formula & system & theory & remark & result \\
\hline
P at the Σ11 (113)[1-10] symmetric tilt grain boundary in fcc Rh & most stable interstitial site, one solute atom per 0.84 nm² & r²SCAN & this method missed its lab check & segregation energy ΔE$_{seg}$ from a bulk Rh substitutional site (negative if bound) -0.78 eV \\
Mg at the Rh(111)/α-quartz SiO$_2$(0001) coincidence interface with O-terminated SiO$_2$ & area per solute 0.81 nm², supercell with 13:4 surface cells, rotation angle 13.9°, in-plane strains in SiO$_2$ of -1.5% and -1.5% & r²SCAN & not checked against measurements; an idealized interface, with no sites tried inside the SiO2; a lower, rearranged form isn't counted & minimum segregation energy over all sites, relative to a substitutional site in bulk Rh (negative if bound) -2.60 eV \\
Cu at the coincidence interface of Rh(111) with β-Si3N4(0001) & substituting for Rh 1.1 Å from the interface plane, one solute atom per 1.56 nm², matched at 25:3 surface cells, rotated by 30°, Si3N4 strained by 2% and 2% & r²SCAN & not checked against measurements; an idealized interface, with no sites tried inside the Si3N4 & segregation energy ΔE$_{seg}$ from a bulk Rh substitutional site (negative if bound) -0.48 eV \\
cobalt at the coincidence-lattice interface of rhodium (111) with the titanium-terminated (111) face of TiN & area per solute 1.00 nm², supercell with 16:13 surface cells, rotation angle 13.9°, in-plane strains in TiN of -0.4% and -0.4% & r²SCAN & not checked against measurements; an idealized interface, with no sites tried inside the TiN & minimum segregation energy over all sites, relative to a substitutional site in bulk Rh (negative if bound) -0.02 eV \\
Ni segregant at the Al-terminated Rh(111)/α-Al$_2$O$_3$(0001) coincidence interface & area per solute 0.75 nm², supercell with 3:1 surface cells, rotation angle 30°, in-plane strains in Al$_2$O$_3$ of -2.2% and -2.2% & r²SCAN & not checked against measurements; an idealized interface, with no sites tried inside the Al2O3; the cell's two interfaces act on each other across the thin layer; the host has moments that may be an artifact & minimum segregation energy over all sites, relative to a substitutional site in bulk Rh (negative if bound) -0.26 eV \\
interfacial F in the Rh(111)/Ta-TaN(0001) coincidence interface (Ta-terminated TaN, WC structure type) & area per solute 1.00 nm², supercell with 16:13 surface cells, rotation angle 13.9°, in-plane strains in TaN of 1.5% and 1.5% & RPBE & not checked against measurements; an idealized interface, with no sites tried inside the TaN & minimum segregation energy over all sites, relative to a substitutional site in bulk Rh (negative if bound) -2.72 eV \\